formula, symmetry, system, method, remark, result
gallium nitride, -, "F interstitial defect complexed with a F interstitial defect, lowest formation energy configuration for each q", DFT-r2SCAN, not checked against measurements, "relaxation volume in charge state -1 with the Fermi level at the valence band maximum 16.0 Å³; defect relaxation volume in charge state -1 at EF = E_CBM 10.3 Å³; rate of change of the formation energy with equibiaxial tensile strain in (001), charge -1, Fermi level at the top of the valence band -127 meV/%; strain derivative of the defect formation energy for uniaxial stress along [100] (tensile strain positive), charge state -1, EF at the VBM, minimum over defect orientations -49 meV/%; max ∂E_form/∂ε for [100] uniaxial stress, tension positive, maximum taken over orientations, charge state q = -1, εF = VBM -31 meV/%"
the intermediate in the aqueous cleavage of the Al-N bond of Al(OH)2(H2O)-NHAl(OH)2(H2O) (a cluster model of AlN) by H2SO4, -, "3 further explicit waters, etchant at 1 mol/L, its parts already together, a path on which the metal first binds the new group; at this point: with the bond whole and a new group other than water on the metal", B3LYP-D4/C-PCM, -, length of the Al–N bond to the leaving group 1.973 Å
gaseous CuCp(thf), -, name: (cyclopentadienyl)(tetrahydrofuran)copper, binary-encounter-Bethe (BEB) theory on Hartree-Fock orbitals with an ωB97M-V threshold, not checked against measurements; Hartree-Fock's electronic state may differ from DFT's, electron-impact TICS at 50 eV 22.7 Å²; electron-impact TICS at 70 eV 24.7 Å²; electron-impact TICS at 100 eV 24.7 Å²; electron-impact TICS at 200 eV 20.7 Å²; electron-impact TICS at 500 eV 12.8 Å²; electron-impact TICS at 1000 eV 7.99 Å²
zinc oxide, -, "missing Zn atom, charge -1, spin 1/2, about Cs symmetry, nucleus: O with 4 Zn at 1.96 to 1.99 Å, 3.01 Å from the atom with the most spin, mean of 2 alike", DFT-HSE06, -, atomic p spin population ρp (PAW sphere) 0.028 electrons
tetragonal (P42/nmc) HfO2 co-doped with 9.38 at.% La and 9.38 at.% P (cation basis), -, "zero stress, one Hf26La3P3O64 special quasirandom structure (SQS)", r2SCAN+rVV10, "this method missed its lab check; the tetragonal cell is distorted, and is tetragonal only on average", "εr^S (static, mean) 30.2; smallest eigenvalue of the static εr tensor at zero strain change 24.4; middle eigenvalue of the static dielectric tensor at fixed strain 29.0; largest eigenvalue of the static dielectric tensor at fixed strain 37.1"
monoclinic HfO2, P21/c, "Be on Hf's site, net spin 1 μB at charge -1 and 0 μB at charge -2", DFT-r2SCAN, it has rearranged away from the named sites; one charge is never the lowest (negative U); the host also self-traps holes; such energies were too low in their lab check, E_abs for hole photoemission to the valence band from q = -1 (vertical) 1.51 eV
Co(CH2CHCH2)(CO)* fragmentation step giving Co(CH2CHCH2)* + CO* on a CoSi(100) slab with an Co/Si mixed termination, -, -, harmonic transition-state theory on r2SCAN+rVV10//rev-vdW-DF2, the same calculation in rev-vdW-DF2 missed its lab check on barriers; the slab's lower magnetic state isn't used, "base-10 logarithm of the forward reaction rate constant in s⁻¹ at 200 °C 9.8; base-10 logarithm of the forward reaction rate constant in s⁻¹ at 300 °C 10.5; base-10 logarithm of the forward reaction rate constant in s⁻¹ at 400 °C 11.0; log10 of the site-normalized backward rate constant in s⁻¹ at unit coverages, 300 °C 7.9"
gas-phase abstraction Cu(iPr-amd) + CH3 → Cu(CH3CH(CH3)NC(CH2)NCH(CH3)CH3) + CH4, -, "iPr-amd: N,N'-diisopropylacetamidinate", PBE0-D3(BJ)//ωB97X-D3(BJ), the same calculation in ωB97M-V missed its lab check on transition metals' reaction enthalpies, 298 K reaction enthalpy -38.1 kJ mol⁻¹
reaction Al(N(CH3)2)(EtCp)* → Al(EtCp)* + N(CH3)2* on Al/Ni-terminated NiAl(110), -, -, harmonic transition-state theory on rev-vdW-DF2, this method missed its lab check on barriers, "base-10 logarithm of the forward reaction rate constant in s⁻¹ at 200 °C 5.5; base-10 logarithm of the forward reaction rate constant in s⁻¹ at 300 °C 6.8; base-10 logarithm of the forward reaction rate constant in s⁻¹ at 400 °C 7.7; log10 of the site-normalized backward rate constant in s⁻¹ at unit coverages, 300 °C 9.9"
boron nitride, No. 216, "Sb-on-B substitution, dopant-favourable growth limit, (Δμ_Sb, Δμ_B) = (0, -1.6) eV with respect to the elements", r2SCAN with HSE06 band edges, not converged with the cell's size; not checked against measurements, formation energy in the +1 charge state with the Fermi level at the valence band maximum 10.37 eV; formation energy in the 0 charge state with the Fermi level at the valence band maximum 15.14 eV
a-SiO2 slab with 4.1 surface OH per nm², -, "reaction O-H* + Hf(MeCp)2Me(OMe) → O-Hf(MeCp)2Me* + MeOH (Hf(MeCp)2Me(OMe) = methoxo(methyl)bis(methylcyclopentadienyl)hafnium) at a full inhibitor layer of acetic acid (bound by AcOH + OH* → C2H3O2* + H2O; 3.4 per nm²), A = 1.45 nm², P = 10 Pa", transition-state theory on optB88-vdW//r2SCAN+rVV10, "not checked against measurements; a spectator ligand has slipped on or left its metal; from a constrained structure, not a true saddle; one patch of a glass that a learned potential made; the slab has a lower form; with estimated vibrations", "log10 of net reaction events per site per second at 150 °C, disregarding competing reactions -16.5; log10 of net reaction events per site per second at 250 °C, disregarding competing reactions -14.3; log10 of net reaction events per site per second at 350 °C, disregarding competing reactions -12.8"
supported Pd_6 cluster on a single layer of WSe2, -, "most stable configuration found, no reaction with the surface", r2SCAN+rVV10, this method missed its lab check; this method wrongly makes the bulk metal magnetic, E/atom above the bulk metal 1.70 eV